Simulation summary

## CdZnTe2 [R3m], Sb substituting for Cd, 1 in 7
PBEsol results
remark: doubtful: it includes the strain energy of another functional's geometry
substitution energy E_sub: 2.32 eV

## HfSnS2Se2 [P3m1], N substituting for S (next to 3 Hf), 1 in 8
r2SCAN+D3(BJ) results
remark: doubtful
substitution energy E_sub: 1.80 eV

## Hg3Li [No. 194], copper substituting for lithium, +1.2% biaxial strain in the (0001) plane, 1/6 doping
r2SCAN results
remark: doubtful: it includes the strain energy of another functional's geometry
substitution energy E_sub: 1.72 eV

## WSiC2 [No. 156], gallium substituting for silicon (site 2 of 2), 1 out of 8
PBE results
substitution energy E_sub: 1.47 eV

## Ga5PAs4 [No. 8], silicon substituting for arsenic (site 1 of 2), 1 out of 12
WC results
remark: doubtful: it includes the strain energy of another functional's geometry
substitution energy E_sub: 1.31 eV

## zinc-blende GaP [F-43m], Si substituting for Ga, 1 in 16
PET-OMat-S (machine-learned potential) results
substitution energy E_sub: 0.69 eV

## Hf3CN2 [No. 10], hydrogen substituting for nitrogen (site 1 of 3), 1 out of 8
PBEsol results
substitution energy E_sub: 2.80 eV

## RbCs2F3 [No. 69], selenium substituting for fluorine (next to 2 Cs and 4 Rb), -1.2% biaxial strain in the (110) plane (cubic {100}), 1 in 15 substituted
PBE results
substitution energy E_sub: 5.02 eV